Computed values

Q: What does MACE-MPA-0 (machine-learned potential) give for PbTiAlSnO₆ [Pm, no. 6] (remark: doubtful: it relaxed to a cell whose proportions differ from the given one's by over 8%)?
A: The shear modulus (Hill average) is 40.61 GPa, the Young's modulus (Hill average) is 102.5 GPa, the highest zone-centre vibration of the computed cell is 793.8 cm⁻¹, the energy of mixing from PbTi2SnO6 and PbAl2SnO6 in the Amm2 structure is 40.87 meV/atom, the Poisson's ratio (Hill average) is 0.262 and the longitudinal speed of sound in a polycrystal is 4.479 km/s.

Q: What does EAM (force field) give for W₅Mo₇ [C2/m, no. 12]?
A: The shear modulus (Hill average) is 136.5 GPa, the Young's modulus (Hill average) is 354.9 GPa, the Poisson's ratio (Hill average) is 0.300, the longitudinal speed of sound in a polycrystal is 5.856 km/s, the transverse speed of sound in a polycrystal is 3.132 km/s and the elastic Debye temperature is 414.9 K.

Q: What does MACE-MPA-0 (machine-learned potential) give for KIBr [C2/m]?
A: The shear modulus (Hill average) is 2.53 GPa, the Young's modulus (Hill average) is 7.00 GPa, the highest zone-centre vibration of the computed cell is 193.7 cm⁻¹, the energy of mixing from KBr2 and KI2 in the C2/m structure is -31.15 meV/atom, the Poisson's ratio (Hill average) is 0.384 and the longitudinal speed of sound in a polycrystal is 2.186 km/s.

Task: estimate the DFT (PBEsol) result for CsLiTeCl₆ [P312, no. 149].
Answer: shear modulus (Hill average) 5.31 GPa, Young's modulus (Hill average) 14.03 GPa, elastic constant C11 21.99 GPa, elastic constant C12 9.68 GPa and elastic constant C13 9.16 GPa

Q: What does SevenNet-l3i5 (machine-learned potential) give for Cu₂NiIn [Cmcm, no. 63]?
A: The shear modulus (Hill average) is 31.35 GPa, the Young's modulus (Hill average) is 86.85 GPa, the highest zone-centre vibration of the computed cell is 228.7 cm⁻¹, the energy of mixing from Cu3In and Ni3In in the P63/mmc structure is -16.39 meV/atom, the Poisson's ratio (Hill average) is 0.385 and the longitudinal speed of sound in a polycrystal is 4.300 km/s.

Task: estimate the MACE-MPA-0 (machine-learned potential) result for Ti₄Fe₂Ir₄Pd₂Zn₃Ga [Fmm2, no. 42].
Answer: shear modulus (Hill average) 50.09 GPa, Young's modulus (Hill average) 137.7 GPa, highest zone-centre vibration of the computed cell 264.4 cm⁻¹, energy of mixing from Ti2FeIr2PdZn2 and Ti2FeIr2PdGa2 in the P-4m2 structure -4.345 meV/atom, Poisson's ratio (Hill average) 0.375 and longitudinal speed of sound in a polycrystal 4.682 km/s

Q: What does DFT (PBEsol) give for CdC₂N₂S₂ [C2/c, no. 15]?
A: The shear modulus (Hill average) is 6.04 GPa, the Young's modulus (Hill average) is 15.46 GPa, the Poisson's ratio (Hill average) is 0.280, the longitudinal speed of sound in a polycrystal is 2.604 km/s, the transverse speed of sound in a polycrystal is 1.439 km/s and the elastic Debye temperature is 180.2 K.

Q: What does EAM (force field) give for FeNi₅ [Pmmm, no. 47]?
A: The shear modulus (Hill average) is 106.7 GPa, the Young's modulus (Hill average) is 275.3 GPa, the Poisson's ratio (Hill average) is 0.291, the longitudinal speed of sound in a polycrystal is 6.308 km/s, the transverse speed of sound in a polycrystal is 3.426 km/s and the elastic Debye temperature is 517.4 K.

Task: estimate the PET-OMat-S (machine-learned potential) result for HfPtNiZn [I4̄m2, no. 119].
Answer: shear modulus (Hill average) 38.38 GPa, Young's modulus (Hill average) 107.0 GPa, elastic constant C11 174.5 GPa, elastic constant C12 159.9 GPa, elastic constant C13 157.1 GPa and elastic constant C33 235.9 GPa

Q: What does PET-MAD-S 1.6+D3(BJ) (machine-learned potential) give for Ga₅N₂P₂As [Imm2, no. 44]?
A: The shear modulus (Hill average) is 63.87 GPa, the Young's modulus (Hill average) is 161.1 GPa, the Poisson's ratio (Hill average) is 0.261, the Vickers hardness (empirical estimate) is 9.645 GPa, the longitudinal speed of sound in a polycrystal is 6.167 km/s and the transverse speed of sound in a polycrystal is 3.506 km/s.

Q: What does PET-MAD-S 1.6 (machine-learned potential) give for Ca4PbTe5 [I4/mmm]?
A: The shear modulus (Hill average) is 25.18 GPa, the Young's modulus (Hill average) is 62.60 GPa, the elastic constant C11 is 73.34 GPa, the elastic constant C12 is 35.18 GPa, the elastic constant C13 is 14.08 GPa and the elastic constant C33 is 92.19 GPa.

Task: estimate the r2SCAN meta-GGA result for Sb₂ScAlO₆ [R3m, no. 160].
Answer: shear modulus (Hill average) 44.64 GPa, Young's modulus (Hill average) 116.8 GPa, elastic constant C11 217.3 GPa, elastic constant C12 100.8 GPa, elastic constant C13 38.64 GPa and elastic constant C33 154.9 GPa

Q: What does DFT (PBEsol) give for Yb4H4BrCl3 [I4mm] (remark: doubtful: it relaxed to a cell whose proportions differ from the given one's by over 8%)?
A: The shear modulus (Hill average) is 25.73 GPa, the Young's modulus (Hill average) is 63.37 GPa, the highest zone-centre vibration of the computed cell is 1051 cm⁻¹, the energy of mixing from YbHCl and YbHBr in the P4/nmm structure is 7.754 meV/atom, the Poisson's ratio (Hill average) is 0.231 and the longitudinal speed of sound in a polycrystal is 3.113 km/s.

Q: What does r2SCAN meta-GGA give for ZnGa₂S₂Se₂ [P1, no. 1]?
A: The shear modulus (Hill average) is 29.68 GPa, the Young's modulus (Hill average) is 73.97 GPa, the highest zone-centre vibration of the computed cell is 354.9 cm⁻¹, the Poisson's ratio (Hill average) is 0.246, the longitudinal speed of sound in a polycrystal is 4.431 km/s and the transverse speed of sound in a polycrystal is 2.572 km/s.

Q: What does r2SCAN meta-GGA give for CdGePAs [I2₁2₁2₁, no. 24]?
A: The shear modulus (Hill average) is 34.97 GPa, the Young's modulus (Hill average) is 89.63 GPa, the Poisson's ratio (Hill average) is 0.282, the longitudinal speed of sound in a polycrystal is 4.761 km/s, the transverse speed of sound in a polycrystal is 2.624 km/s and the elastic Debye temperature is 302.8 K.

Task: estimate the r2SCAN meta-GGA result for K₃H₂F [P3̄m1, no. 164].
Answer: shear modulus (Hill average) 13.25 GPa, Young's modulus (Hill average) 32.50 GPa, elastic constant C11 36.93 GPa, elastic constant C12 10.06 GPa, elastic constant C13 12.55 GPa and elastic constant C33 34.25 GPa